Calculated properties

HSE06 hybrid DFT predicts that PdSeO$_3$ (#11) has a computed min. direct gap of 3.205 eV.

DFT (PBEsol) predicts that Ga$_5$PBi$_3$Sb (#44) (remark: without LO-TO splitting) has a highest Γ-point phonon frequency of 287 cm^-1.

As measured, Mg2GeO4 (spinel, Fd-3m) has an optical gap of 5.1 eV (film, spectroscopic ellipsometry). HSE06 hybrid DFT predicts that spinel Mg$_2$GeO$_4$ ((001) biaxial strain, ε$_∥$ = +2%, ε$_⊥$ = 0) has a computed min. direct gap of 4.910 eV.

r2SCAN meta-GGA gives HfAg$_5$ (#123) ((001) biaxial strain, ε = -1%) a cell volume per atom of 18 Å^3/atom.

MGGAC gives Co$_2$GaAl (#225) a density of states within about 0.2 eV of the Fermi energy of 0.438 states/eV per atom and a mean Fermi velocity ⟨v$_F$⟩ of 2.823 10⁵ m/s.

r2SCAN meta-GGA gives stannite Cu$_2$HgSiTe$_4$ (under uniaxial strain of +1.6% in the [100] direction, other dimensions fixed) a mean nearest-neighbour distance of 2.608 Å, a minimum first-shell distance around Cu of 2.585 Å and a longest center-to-vertex distance in the Cu coordination polyhedron of 2.588 Å.

rVV10 gives GeBiTe3 (R-3) (+1.5% uniaxial strain along [1-100]) a strain energy per atom of 0.906 meV atom⁻¹ and a σ$_{uniaxial}$ (tensile > 0) of 0.536 GPa.

DFT-LDA predicts that ZrHf$_2$S$_3$Se$_3$ (#156) has a computed min. direct gap of 1.154 eV.

HSE06 hybrid DFT predicts that Cr$_5$Cu (#10) has a cell volume per atom of 11 Å^3/atom.

DFT (PBEsol) gives Ga$_2$SbSe (#166) a mass density of 6.543 g/cc, a mean nearest-neighbour distance of 2.767 Å, a lattice constant a of 3.880 Å, a c of 19.87 Å and an average Ga-site bond length (6 nearest neighbors) of 2.786 Å.

DFT (PBEsol) gives SrZn$_3$Ag$_2$ (#191) a density of states within about 0.2 eV of the Fermi energy of 0.482 states/eV per atom, an unscreened plasma energy averaged over polarisation directions of 6.587 eV, an unscreened plasma energy in the basal plane of 6.269 eV, a c-axis Drude plasma frequency of 7.181 eV, an orientation-averaged ρλ product of 10.32 10⁻¹⁶ Ω m² and a ρ$_{0λ}$ within the basal plane of 10.90 10⁻¹⁶ Ω m².

DFT-LDA gives VIrGe (F-43m) a Voigt–Reuss–Hill shear modulus of 69.90 GPa, a VRH-averaged elastic modulus E of 189.3 GPa, a second-order elastic constant C$_{11}$ of 284.0 GPa, a second-order elastic constant C$_{12}$ of 182.4 GPa and a second-order elastic constant C$_{44}$ of 86.60 GPa.

r2SCAN meta-GGA predicts that CuHf$_2$As$_3$ (#115) has a cell volume per atom of 18 Å^3/atom.

PBEsol+D3 gives AlPSSe$_3$ (#1) a lowest zone-center optical phonon frequency (negative if imaginary) of 65.31 cm^-1.

r2SCAN meta-GGA predicts that Sc$_3$In$_2$N$_5$ (#139) has a formation energy per atom of -1.3 eV per atom.

SevenNet-l3i5 (machine-learned potential) predicts that CdPbF$_6$ (#148) (remark: without LO-TO splitting) has a highest Γ-point phonon frequency of 494 cm^-1.

DFT (PBEsol) predicts that CuHg2AlS4 (I-4) has a Voigt–Reuss–Hill shear modulus of 23.90 GPa, a VRH-averaged elastic modulus E of 64.68 GPa, a second-order elastic constant C$_{11}$ of 94.15 GPa, a second-order elastic constant C$_{12}$ of 64.84 GPa and a second-order elastic constant C$_{13}$ of 63.40 GPa.

DFT (PBEsol) predicts that AuInSTe (#24) (constrained to the AgInSTe lattice) (remark: without LO-TO splitting) has a highest Γ-point phonon frequency of 266 cm^-1.

WC predicts that TiNi$_2$ (#63) (uniaxial [010] strain of -1%) (remark: doubtful: the average over energy may be far from the value at the Fermi level itself, and can even change the other way) has a density of states within about 0.2 eV of the Fermi energy of 0.905 states/eV per atom.

DFT-LDA gives MgCdGe$_2$Bi$_2$As$_2$ (#5) a formation energy per atom of 0.0 eV per atom.

DFT (PBEsol) gives AgZr$_2$Au$_3$ (#123) a lowest zone-center optical phonon frequency (negative if imaginary) of 60.07 cm^-1.

DFT (PBEsol) predicts that BaSrCuAg (F-43m) has a formation energy per atom of 0.0 eV per atom.

r2SCAN meta-GGA predicts that BeZn$_3$S$_2$Se$_2$ (#35) has a cell volume per atom of 20 Å^3/atom.

DFT (PBEsol) predicts that CdHg2ZnS4 (R3m) has a second-order elastic constant C$_{33}$ of 108.7 GPa, a second-order elastic constant C$_{44}$ of 16.53 GPa, a ν$_{VRH}$ of 0.366, a longitudinal wave velocity of the polycrystalline aggregate of 3.765 km/s, a transverse elastic wave velocity in the polycrystal of 1.730 km/s and a Θ$_D$ (elastic) of 202.4 K.

r2SCAN meta-GGA gives In$_2$Al$_3$N$_4$As (#160) a density of states within about 0.2 eV of the Fermi energy of 0.106 states/eV per atom.

Measurements on BeO (P63mc) at ambient pressure find a band gap of 10.59 eV (ground-state structure, not zinc-blende; at Γ). DD-r²SCANH gives BeO (#176) (P = 6 GPa) a computed energy gap of 10.4 eV.

WC gives TiRh$_3$ (#221) (uniaxial [001] strain of +3%) a density of states within about 0.2 eV of the Fermi energy of 0.959 states/eV per atom and a mean Fermi velocity ⟨v$_F$⟩ of 3.952 10⁵ m/s.

DFT (PBEsol) gives HfMoSi$_2$C$_4$ (#156) ((0001) biaxial strain, ε = -2%) a strain energy per atom of 12.26 meV atom⁻¹ and a ⟨σ$_∥$⟩ (tension positive) of -8.123 GPa.

mTASK gives CuAu-ordered GaAlN2 (P-4m2) (+3.38% shear strain between [100] and [001]) a computed energy gap of 4.0 eV.

r2SCAN meta-GGA gives YHfPt$_4$Ge$_2$ (#187) an intrinsic resistivity at 300 K of 15 micro-ohm cm.

BEEF-vdW predicts that SnBeSe$_2$ (#186) has a cell volume per atom of 25 Å^3/atom.

r2SCAN meta-GGA predicts that Sn2Ge4Se2TeS3 (Cm) (remark: doubtful: it relaxed to a cell whose proportions differ from the given one's by over 8%) has a transverse elastic wave velocity in the polycrystal of 1.703 km/s and a Θ$_D$ (elastic) of 193.4 K.